DFT results

Calculations on a neutral I$_\text{Te}$ center (site 3 of 7) in As$_{5}$Te$_{7}$I (P1) (26-atom cell) with rev-vdW-DF2 (remark: doubtful: the moment doesn't fit the electron count, so bands are partly filled on this k-mesh) yield a total magnetic moment per cell of 0.543 Bohr magnetons and a largest single-site spin moment (m$_{max}$) of 0.087 Bohr magnetons. Calculations on a (110)-oriented L21 VCo$_{2}$Ga surface (6.0 Å film) with r²SCAN (remark: doubtful) yield an E$_{vac}$ − E$_{F}$ of 4.70 eV. Calculations on Mo$_{2}$PtPd$_{6}$ (C2/m) with r²SCAN yield a V/N of 15.0 Å3/atom. With mBEEF, we obtain for a (101)-oriented PtTe surface (P4$_{2}$/mmc) (13.6 Å film) an E$_{vac}$ − E$_{F}$ of 5.11 eV. With HISS, we obtain for a neutral V$_\text{F}$ center in K$_{2}$AgCuF$_{6}$ (I4/mmm) (30-atom cell) a density of states N(E) averaged over approximately E$_{F}$ ± 0.4 eV of 0.217 states/eV per atom. With r2SCAN+rVV10, we obtain for a neutral Ge$_\text{Se}$ center in Ge$_{2}$SeTe (R3m) (28-atom cell, from the pure elements) (remark: doubtful) an E$_{form}$ of 1.78 eV. Calculations on a (001)-oriented MgRuO$_{4}$ surface (P2/c) (10.1 Å film) with AM05 yield a density of states N(E) averaged over approximately E$_{F}$ ± 0.2 eV of 0.695 states/eV per atom. With PBEsol, we obtain for an O$_\text{N}$ center in AlBNP (Pmc2$_{1}$) (1 in 8) a ΔE$_{sub}$ of -1.04 eV.